Q: What does r²SCAN+rVV10 give for the reaction H* + H* → H2(g) (recombinative desorption) at neighbouring atoms of two dimers in one row (Ge-H and Ge-H) on otherwise clean Ge(001)-2×1 in which one B atom replaces the first atom's dimer partner (2.56 nm² cell)?
A: The zero-point correction to the activation barrier is -0.11 eV and the zero-point correction to the reaction energy (to the separated products) is -0.13 eV.

Task: estimate the r²SCAN+rVV10 result for the etch step (*O)3Si(OH) + HF(g) → (*O)3SiF + H2O(g) (HF replacing OH) on OH-covered amorphous SiO₂ (4.1 nm⁻²) (at a site where one Si atom starts bonded to O at 1.60, O at 1.63, O at 1.64, O at 1.64 Å, 1.45 nm² cell) (remark: one patch of a glass that a learned potential made; one site of one small amorphous model; the surface is metastable, as it has a lower form).
Answer: zero-point correction to the activation barrier (from the adsorbed state) -0.07 eV, zero-point correction to the transition-state energy (relative to the separated reactants) 0.03 eV, zero-point correction to the adsorption energy before reaction 0.1 eV and zero-point correction to the reaction energy (from the separated reactants to the separated products) 0.01 eV

Task: estimate the r²SCAN+rVV10 result for the reaction O-H* + AlMe2(OiPr) → O-AlMe(OiPr)* + CH4 (first ligand exchange) on amorphous Ta2O5 with 4.7 OH per nm² (1.27 nm² cell) (remark: one patch of a glass that a learned potential made; the saddle covers only part of the step).
Answer: zero-point correction to the activation barrier (from the adsorbed state) -0.09 eV and zero-point correction to the transition-state energy (relative to the separated reactants) -0.07 eV

Task: estimate the r²SCAN+rVV10 result for the reaction C (adatom) + Si (top layer) → C (top layer) + Si (adatom) (an adatom's exchange into the top layer) on clean Si(001)-2×1, strained by −3.0% in its plane (2.22 nm² cell).
Answer: zero-point correction to the activation barrier -0.04 eV and zero-point correction to the reaction energy -0.01 eV

Q: What does r²SCAN+rVV10 give for the reaction O-H* + SiMe3(NEt2) → O-SiMe3* + HNEt2 (first ligand exchange) on hydroxylated alpha-Al₂O₃ (0001) surface with 15.3 bridging OH groups per square nanometre (1.37 nm² cell)?
A: The zero-point correction to the activation barrier (from the adsorbed state) is -0.01 eV, the zero-point correction to the transition-state energy (relative to the separated reactants) is -0.02 eV, the zero-point correction to the adsorption energy before reaction is -0.01 eV and the zero-point correction to the reaction energy (from the separated reactants to the separated products) is 0.01 eV.

Q: What does r²SCAN+rVV10 give for the reaction BH3(g) → BH2* + H* (dissociative adsorption) at neighbouring atoms of two dimers in one row (bare Ge and bare Ge) on bare Si(001)-2×1 surface (2.36 nm² cell)?
A: The zero-point correction to the activation barrier (from the adsorbed state) is -0.07 eV, the zero-point correction to the transition-state energy (relative to the separated reactants) is 0.02 eV, the zero-point correction to the adsorption energy before reaction is 0.08 eV and the zero-point correction to the reaction energy (from the separated reactants to the product) is 0.06 eV.

Task: estimate the r²SCAN+rVV10 result for the ligand transfer F* + SiBr4 → Br* + SiFBr3, which hands Br to a top Hf atom (originally bonded to 5 F and 1 O) on amorphous-phase HfO₂, θ(F) = 6.7 nm⁻² (1.19 nm² cell) (remark: one patch of a glass that a learned potential made; the surface is metastable, as it has a lower form).
Answer: zero-point correction to the activation barrier (from the adsorbed state) 0.00 eV, zero-point correction to the transition-state energy (relative to the separated reactants) 0.01 eV, zero-point correction to the adsorption energy before reaction 0.01 eV and zero-point correction to the reaction energy (from the separated reactants to the separated products) 0.01 eV

Task: estimate the r²SCAN+rVV10 result for the reaction C2H5* → H* + C2H4(g) (β-hydride elimination; the group's β H atom goes to a surface Ga atom that is two bonds from its site) at two neighbouring top atoms (Ga-C2H5 and Ga-H) on H-terminated GaN(0001) apart from the reaction site (H on three top atoms in four, 1.05 nm² cell).
Answer: zero-point correction to the activation barrier -0.13 eV and zero-point correction to the reaction energy (to the separated products) -0.18 eV